Formula & Space group & Case & Functional & Remark & Energy of the lowest-lying plasmon mode for the most conducting or the mean polarization [eV] \\
\hline
La3Nb2N6 & I4/mmm & - & r2SCAN, for the best-conducting or the mean polarisation & above a zero of ε1 at 1.12 eV that is too damped to count & 12.98 \\
MnGaAl & P4/nmm & - & r2SCAN, for the best-conducting or the mean polarisation & above a zero of ε1 at 1.22 eV that is too damped to count & 16.47 \\
Sc$_4$GeSe$_3$ & C2/m & - & r2SCAN, for the best-conducting or the mean polarisation & above a zero of ε1 at 1.32 eV that is too damped to count & 17.97 \\
Ti$_4$CuO$_2$ & Cmcm & wavelength: 633, thickness: 10 & r2SCAN, for the best-conducting or the mean polarisation & above a zero of ε1 at 1.68 eV that is too damped to count & 14.90 \\
ZrNb$_2$C$_3$ & P$\bar{3}$m1 & - & r2SCAN, for the best-conducting or the mean polarisation & above a zero of ε1 at 1.97 eV that is too damped to count & 17.65 \\
MgTa3Fe8 & P3m1 & - & r2SCAN, for the best-conducting or the mean polarisation & above a zero of ε1 at 0.38 eV that is too damped to count & 19.80 \\
Fe$_7$Ni$_5$ & P4/mmm & - & r2SCAN, for the best-conducting or the mean polarisation & above a zero of ε1 at 1.29 eV that is too damped to count & 12.07 \\
orthorhombic CuS & Cmcm & - & r2SCAN+rVV10, for the best-conducting or the mean polarisation & - & 1.82 \\
Ba$_2$O & P4/nmm & - & r2SCAN, for the best-conducting or the mean polarisation & - & 2.94 \\
Ti$_4$C$_3$S & P6$_3$/mmc & - & r2SCAN+rVV10, for the best-conducting or the mean polarisation & above a zero of ε1 at 0.17 eV that is too damped to count & 12.30 \\
Sc$_2$InS & R$\bar{3}$m & - & r2SCAN+rVV10, for the best-conducting or the mean polarisation & above a zero of ε1 at 4.11 eV that is too damped to count & 7.17 \\
CaCuAl$_4$ & Cmcm & - & r2SCAN+rVV10, for the best-conducting or the mean polarisation & - & 14.37 \\
SmIrSb & Pnma & - & r2SCAN, for the best-conducting or the mean polarisation & above a zero of ε1 at 1.55 eV that is too damped to count & 16.55 \\
Co2Si & Pnma & - & r2SCAN, for the best-conducting or the mean polarisation & above a zero of ε1 at 1.27 eV that is too damped to count & 22.46 \\
Ca$_6$Zn$_2$In & P$\bar{6}$2m & - & r2SCAN+rVV10, for the best-conducting or the mean polarisation & above a zero of ε1 at 3.06 eV that is too damped to count & 10.42 \\
SrMg$_2$Cu$_9$ & P6$_3$/mmc & - & r2SCAN, for the best-conducting or the mean polarisation & - & 9.41 \\
NbSe$_5$ & Cmcm & - & r2SCAN, for the best-conducting or the mean polarisation & above a zero of ε1 at 2.07 eV that is too damped to count & 7.55 \\
BaPdIn$_2$ & Cmcm & - & r2SCAN+rVV10, for the best-conducting or the mean polarisation & - & 10.61 \\
Sc2N & R-3m & - & r2SCAN, for the best-conducting or the mean polarisation & above a zero of ε1 at 2.45 eV that is too damped to count & 12.59 \\
In$_3$Se$_4$ & R$\bar{3}$m & - & r2SCAN+rVV10, for the best-conducting or the mean polarisation & above a zero of ε1 at 1.26 eV that is too damped to count & 15.49 \\
W$_5$Ge$_3$ & I4/mcm & - & r2SCAN, for the best-conducting or the mean polarisation & above a zero of ε1 at 0.84 eV that is too damped to count & 23.44 \\
cubic CdCu$_{4}$Er & F-43m & - & r2SCAN, for the best-conducting or the mean polarisation & above a zero of ε1 at 1.04 eV that is too damped to count & 10.00 \\
Ba$_3$Al$_3$Si$_2$ & Cmcm & - & r2SCAN, for the best-conducting or the mean polarisation & above a zero of ε1 at 0.69 eV that is too damped to count & 10.85 \\
Nd$_2$RhAg & P2$_1$/m & wavelength: 300, thickness: 10 & r2SCAN, for the best-conducting or the mean polarisation & above a zero of ε1 at 1.68 eV that is too damped to count & 11.64 \\
Tb$_4$PdGa$_{12}$ & Im$\bar{3}$m & - & r2SCAN, for the best-conducting or the mean polarisation & - & 14.39 \\
La3Pd7Ge4 & C2/m & - & r2SCAN, for the best-conducting or the mean polarisation & above a zero of ε1 at 1.36 eV that is too damped to count & 12.98 \\
SrY2O2 & I4/mmm & wavelength: 1550, thickness: 10 & PBEsol, for the best-conducting or the mean polarisation & - & 2.40 \\
β-Nb$_2$N & - & wavelength: 747, thickness: 10 & r2SCAN+rVV10, for the best-conducting or the mean polarisation & above a zero of ε1 at 0.79 eV that is too damped to count & 14.48 \\
TiMo7 & P4/mmm & - & r2SCAN, for the best-conducting or the mean polarisation & above a zero of ε1 at 2.85 eV that is too damped to count & 11.14 \\
SrCu$_2$As$_2$ & I4/mmm & - & r2SCAN+rVV10, for the best-conducting or the mean polarisation & above a zero of ε1 at 1.15 eV that is too damped to count & 14.72 \\
V$_7$W & R$\bar{3}$m & - & r2SCAN, for the best-conducting or the mean polarisation & above a zero of ε1 at 1.66 eV that is too damped to count & 10.66 \\
Nb$_4$GeC$_2$ & Cmcm & - & r2SCAN, for the best-conducting or the mean polarisation & above a zero of ε1 at 0.41 eV that is too damped to count & 21.39 \\